First-principles data

When AgCd₈(411) surface (space group No. 139) is calculated with r²SCAN, the work function is 3.98 eV.
We ran r²SCAN on Tc₂TiV₂(101) surface (space group No. 139) and found that its work function is 4.07 eV.
When LuO₆Ti₈(001) surface (space group No. 10) is calculated with r²SCAN, the work function is 3.10 eV.
When Al₂Co₃Ga₄Ir₂(0001) surface (space group No. 164) (spin-restricted) is calculated with GGA-PBEsol, the work function is 4.49 eV.
We ran r²SCAN on the (110) surface of SmPd2Pb (space group Fm-3m) and found that its work function is 3.33 eV.
When the (0001) surface of Al2W3N6 (space group P6322) is calculated with r²SCAN, the work function is 4.28 eV.
We ran r²SCAN on CoLaSi₃(100) surface (space group No. 107) (spin-restricted) and found that its work function is 3.85 eV.
When CrN₄VZr₂(011̄8) surface (space group No. 166) is calculated with r²SCAN, the work function is 2.78 eV.
When CdN₆Sn₃Zn₂(100) surface (space group No. 82) is calculated with r²SCAN+rVV10, the work function is 4.62 eV.
We ran r²SCAN on FeTcTi₂(211) surface (space group No. 123) and found that its work function is 4.05 eV.
When CN₃Ta₄(101̄2) surface (space group No. 194) is calculated with r²SCAN, the work function is 4.27 eV.
When Ge₃Ni₂Rh(111) surface (space group No. 65) (spin-restricted) is calculated with r²SCAN, the work function is 4.83 eV.
When the (01-15) surface of Y2Ru3Ir (space group R-3m) is calculated with r²SCAN, the work function is 3.75 eV.
When the (0001) surface of BaHf6N9 (space group P-31m) is calculated with r²SCAN, the work function is 2.81 eV.
We ran r²SCAN+rVV10 on Ag₄Co₃ReTe₁₆(120) surface (space group No. 2) and found that its work function is 4.94 eV.
When NiRuSc₂(110) surface (space group No. 225) is calculated with r²SCAN, the work function is 3.97 eV.
We ran r²SCAN+rVV10 on AlCaLaSiTe₂(0001) surface (space group No. 166) and found that its work function is 6.04 eV.
When the (100) surface of Cu2SnTe3 (space group Imm2) is calculated with r²SCAN+rVV10, the work function is 5.12 eV.
We ran GGA-PBEsol on CuGa₃Nd₂(110) surface (space group No. 44) and found that its work function is 3.63 eV.
We ran r²SCAN on N₂Ti₅(311̄) surface (space group No. 15) and found that its work function is 3.05 eV.
When RuV₃(211) surface (space group No. 225) is calculated with r²SCAN, the work function is 4.05 eV.
We ran r²SCAN on Ga₂LaNi(111) surface (space group No. 63) (spin-restricted) and found that its work function is 3.64 eV.
We ran r²SCAN on Bi₃InZr₅(112̄0) surface (space group No. 193) and found that its work function is 3.67 eV.
When the (0001) surface of WTc3 (space group P63/mmc) is calculated with r²SCAN, the work function is 4.70 eV.
We ran r²SCAN on GeS₄SeTi₂(100) surface (space group No. 11) and found that its work function is 5.36 eV.
We ran r²SCAN on ordered Ta₀.₄Nb₀.₆Re(105) surface (space group No. 123) and found that its work function is 4.71 eV.
When AlGa₂Sc(202̄1) surface (space group No. 164) is calculated with r²SCAN, the work function is 4.28 eV.
When Pd₈W(100) surface (space group No. 139) is calculated with r²SCAN, the work function is 4.76 eV.
When H₂RuThZn(112̄4) surface (space group No. 194) is calculated with GGA-PBEsol, the work function is 3.81 eV.
When Hf₂Sc₂Si₃Zr(201) surface (space group No. 63) is calculated with r²SCAN, the work function is 3.33 eV.
We ran r²SCAN+rVV10 on HgNb₈P₄Se₈(0001) surface (space group No. 187) and found that its work function is 5.82 eV.
When BCr(130) surface (space group No. 63) is calculated with r²SCAN, the work function is 4.99 eV. Experimentally, BCr (Cmcm) has a work function of 3.03 eV (298 K).